Computed values

r²SCAN gives Cr₂MnC₂ (No. 62) a ρ of 6.83 g/cm³, a decomposition energy (negative if stable) of 39 meV atom⁻¹, a cohesive energy of the solid of 5.07 eV atom⁻¹ and a density of states at the Fermi energy of 0.54 per eV per atom. r²SCAN gives Ba2PtCu2 (Immm) a bulk elastic modulus of 47 GPa. r²SCAN predicts that Li29MgZnO(CN2)15(NH2) (Cm) has an atomic volume of 11.8 Å^3/atom. HSE predicts that CaCl2 (Pa-3) has a theoretical min. direct gap of 6.89 eV. In experiments on CaCl2 (Pnnm), the band gap is 10.5 eV (single crystal, XPS and quantum yield).